Calculated properties

Q: What does vdW-DF2 give for MgBeZn₂Te₄ (magnesium beryllium zinc telluride) [Pm]?
A: The elastic Debye temperature is 220.2 K.

Q: What does r2SCAN meta-GGA give for intermetallic NiCo [P2/m]?
A: The calculated band gap is 0.00 eV.

Q: What does r2SCAN meta-GGA give for a film, in (100) orientation, of Ba₂MgAsSb (thickness ≈ 10 Å, indices referred to the ordered cell)?
A: The ionization energy is 3.54 eV.

Q: What does r2SCAN meta-GGA give for the (0 1 0) face of TiAlNb₂C₄ (titanium aluminum niobium carbide) [C2/m] (film thickness 6.2 Å)?
A: The work function is 3.81 eV.

Q: What does DFT-LDA give for Tl_Al (site 1 of 5) in ordered In₀.₁₂₅Ga₀.₂₅Al₀.₆₂₅As [Cm] (site fraction 1/10) (remark: doubtful: it includes the strain energy of another functional's geometry)?
A: The substitution energy is 1.43 eV.

Q: What does WC give for the (110) surface of SrSbO2Cl [P21/m] (10.5 Å film)?
A: The calculated smallest direct gap is 3.238 eV.

Task: estimate the GGA-PBEsol result for a film, in (0001) orientation, of intermetallic Mn₂Bi₃ (slab thickness of about 9 Å).
Answer: work function 3.92 eV

Task: estimate the r²SCAN+rVV10 result for neutral Iᵢ in Tl₃In₂I₅ (thallium indium iodide) [C2/m] (supercell size: 30 atoms, reference: pure elements).
Answer: formation energy 0.11 eV

Task: estimate the BEEF-vdW result for the (1 0 0) face of intermetallic LuAg₄ [I4/m] (film thickness 9.9 Å).
Answer: density of states within about 0.2 eV of the Fermi level 0.488 states/eV per atom

Task: estimate the DFT-LDA result for NbNi4P2 [P42/mnm] (remark: doubtful: it includes the strain energy of another functional's geometry).
Answer: formation energy -0.73 eV per atom

Task: estimate the GGA-PBEsol result for the (112̄0) face of intermetallic SrYAu₂Zn₂ [P3̄m1] (film thickness 4.5 Å).
Answer: work function 3.68 eV

Task: estimate the HSE06 hybrid DFT result for the (112̄0) face of Y₃C₂ (yttrium carbide) [P3̄m1] (film thickness 7.2 Å) (remark: doubtful: it includes the strain energy of another functional's geometry).
Answer: surface energy 1.44 J/m²

Q: What does GGA-PBEsol give for the (0 0 1) face of LaSbO₄ [C2/c] (film thickness 8.2 Å)?
A: The ionization energy is 5.71 eV.

Q: What does HISS give for YScPd [Pnma]?
A: The density of states within about 0.4 eV of the Fermi level is 0.829 states/eV per atom.

Task: estimate the PET-OMat-S+D3(BJ) (machine-learned potential) result for intermetallic TiAuAl [F4̄3m].
Answer: longitudinal speed of sound in a polycrystal 4.916 km/s, transverse speed of sound in a polycrystal 2.635 km/s and elastic Debye temperature 332.7 K

Q: What does PET-MAD-S 1.6 (machine-learned potential) give for La₆AlTe₂ (lanthanum aluminum telluride) [P6̄2m]?
A: The formation energy is -0.87 eV per atom.